monoclinic Mg2ZrTiO6 in C2/m, No. 12
functional: DFT (r2SCAN)
theoretical VBM–CBM gap: 2.69 eV

Sc3AlN4 in I4/mmm, at 2.5 GPa
functional: HSE12s
theoretical VBM–CBM gap: 1.56 eV

hexagonal LaNiBi in P63/mmc, No. 194
functional: DFT-PBEsol
theoretical VBM–CBM gap: 0.00 eV

tetragonal K4TlF5 in I4, No. 79
functional: hybrid DFT (HSE06)
theoretical VBM–CBM gap: 5.63 eV

hexagonal W5MoN6 in P-6m2, No. 187
functional: hybrid DFT (HSE06)
theoretical VBM–CBM gap: 0.00 eV

rhombohedral Cd4SSe2Te in R3m, No. 160
functional: r2SCANh
theoretical VBM–CBM gap: 0.91 eV

trigonal Sn2PtSe6 in P-31m, No. 162, (0001)-plane biaxial strain: +1.5%, cell clamped out of plane
functional: DD-RSH-CAM
theoretical VBM–CBM gap: 1.49 eV

Na2BF5 in I41/amd
functional: DSH
theoretical VBM–CBM gap: 13.80 eV

BaCdCuAs2 in I-4m2
functional: hybrid DFT (HSE06)
theoretical VBM–CBM gap: 0.00 eV

AlSb (aluminum antimonide), under biaxial strain of +2% in the (111) plane
functional: PBEsol+SOC
theoretical VBM–CBM gap: 0.64 eV
measured: unstrained AlSb (F-43m): band gap = 1.6 eV (300 K)

orthorhombic AgInGa in Ima2, No. 46, with the lattice vectors of AgInSn
functional: hybrid DFT (HSE06)
theoretical VBM–CBM gap: 0.00 eV

rhombohedral InGa5Sb6 in R3, No. 146
functional: hybrid DFT (HSE06)
theoretical VBM–CBM gap: 0.51 eV

orthorhombic Ti5VNiPd in Pmm2, No. 25
functional: DFT (r2SCAN)
theoretical VBM–CBM gap: 0.00 eV

orthorhombic Bi2Te2Se in Immm, No. 71
functional: vdW-DF3-opt2
theoretical VBM–CBM gap: 0.00 eV
measured: Bi2Te2Se (R-3m): band gap = 0.3 eV (n-type)

rhombohedral ZrV2N3 in R32, No. 155
functional: DFT-PBEsol
theoretical VBM–CBM gap: 0.00 eV

hexagonal SrCdOTe in P63mc, No. 186
functional: vdW-DF2
theoretical VBM–CBM gap: 0.83 eV